DFT results

- cubic Y2Ti2O7(110) on top of cubic GeTe(110): r²SCAN+rVV10 W_sep 0.50 J m⁻², shortest interfacial contact distance 1.87 angstrom, interfacial dipole shift -1.23 eV
- P4mm BaTiO3(110) on P21/m HfS3(001): r²SCAN+rVV10 W_sep 0.33 J m⁻², shortest interfacial contact distance 2.91 angstrom, interfacial dipole shift 0.12 eV
- I41/amd Zr9S2(001) on P-3m1 ZrSe2(0001): r²SCAN+rVV10 (remark: this method failed a lab check: work of separation) W_sep 1.93 J m⁻²
- Pt(111) on NiSi(111) (MnP structure): r²SCAN+rVV10 (remark: this method failed its lab check) W_sep 4.12 J m⁻², adhesion energy W_ad (capped at twice the metal's surface energy) 4.12 J m⁻², contact angle 16 degrees
- Au(111) on V-ended V2AlC(0001) (211 MAX structure): r²SCAN+rVV10 (remark: this method failed its lab check) W_sep 4.28 J m⁻², adhesion energy W_ad (capped at twice the metal's surface energy) 2.45 J m⁻², contact angle 0 degrees
- R-3m Bi4Se3(0001) on R32 Ni3Se2(01-12): r²SCAN+rVV10 W_sep 0.30 J m⁻², shortest interfacial contact distance 2.83 angstrom, contact potential difference -0.70 eV
- monoclinic ZrO2(110) on top of zircon-type NbBO4(110): r²SCAN+rVV10 W_sep 1.18 J m⁻², shortest interfacial contact distance 1.77 angstrom, interfacial dipole shift -0.89 eV
- cubic Laves phase PrMg2(100) on top of cubic SrPd2(100): r²SCAN+rVV10 W_sep 2.49 J m⁻², shortest interfacial contact distance 2.57 angstrom, contact potential difference -0.83 eV
- P63/mmc Ho(10-10) on Amm2 BaTiO3(100): r²SCAN+rVV10 (remark: this method failed a lab check: work of separation) W_sep 3.14 J m⁻²
- C2/c Y2SiO5(11-1) on R-3 CaMgC2O6(10-14): r²SCAN+rVV10 W_sep 1.08 J m⁻², shortest interfacial contact distance 2.04 angstrom, interfacial dipole shift -0.30 eV
- zircon-type HfSiO4(101) on top of trigonal MgO2H2(0001): r²SCAN+rVV10 W_sep 1.21 J m⁻², shortest interfacial contact distance 1.54 angstrom, interfacial dipole shift 2.63 eV
- hexagonal BN(0001) on top of rhombohedral CdCN2(01-12): r²SCAN+rVV10 W_sep 0.40 J m⁻², shortest interfacial contact distance 2.90 angstrom, interfacial dipole shift -0.40 eV
- rhombohedral Sb(01-15) on top of monoclinic Cu2SiSe3(010): r²SCAN+rVV10 (remark: this method failed a lab check: work of separation) W_sep 0.30 J m⁻²
- tetragonal Ta3B2(100) on top of orthorhombic RuP2(001): r²SCAN+rVV10 (remark: this method failed a lab check: work of separation) W_sep 4.39 J m⁻²
- cubic CaS(100) on top of tetragonal SrWO4(001): r²SCAN+rVV10 W_sep 0.88 J m⁻², shortest interfacial contact distance 2.38 angstrom, interfacial dipole shift 0.05 eV
- cubic CoSi2(110) on top of monoclinic CuAl(10-1): r²SCAN+rVV10 W_sep 2.57 J m⁻², shortest interfacial contact distance 2.22 angstrom, contact potential difference 0.51 eV
- cubic TiNiSn(100) on top of triclinic Nb2Se9(001): r²SCAN+rVV10 W_sep 2.16 J m⁻², shortest interfacial contact distance 2.33 angstrom, interfacial dipole shift -0.87 eV
- Pt(001) on SiO2(0001) (quartz structure): r²SCAN+rVV10 (remark: this method failed a lab check: a work of adhesion's change between two substrates) W_sep 0.38 J m⁻², adhesion energy W_ad (capped at twice the metal's surface energy) 0.38 J m⁻², contact angle 148 degrees
- Pb(111)/Si-terminated CoSi(111) (FeSi type) interface: r²SCAN+rVV10 W_sep 1.74 J m⁻², adhesion energy W_ad (capped at twice the metal's surface energy) 0.93 J m⁻², contact angle 0 degrees, interfacial distance 1.78 angstrom
- C-type Dy2O3(110) on top of rhombohedral LaAlO3(11-20): r²SCAN+rVV10 W_sep 1.59 J m⁻², shortest interfacial contact distance 2.18 angstrom, interfacial dipole shift -1.77 eV
- rhombohedral BaTiO3(11-20) on top of cubic BaSnO3(110): r²SCAN+rVV10 W_sep 3.03 J m⁻², shortest interfacial contact distance 2.04 angstrom, interfacial dipole shift -0.45 eV
- orthorhombic Ag3PS4(100) on top of monoclinic MgWO4(11-1): r²SCAN+rVV10 W_sep 0.49 J m⁻², shortest interfacial contact distance 2.18 angstrom, interfacial dipole shift -0.21 eV
- tetragonal CoGa3(100) on top of α-Al(100): r²SCAN+rVV10 W_sep 2.33 J m⁻², shortest interfacial contact distance 2.47 angstrom, contact potential difference -0.15 eV
- orthorhombic SrCaSi(001) on top of orthorhombic YCuS2(101): r²SCAN+rVV10 W_sep 1.17 J m⁻², shortest interfacial contact distance 2.27 angstrom, interfacial dipole shift -1.46 eV